Computed values

* InSbO$_3$ in R3m, No. 160, under 4.5 GPa pressure: LDA calculated smallest direct gap 3.489 eV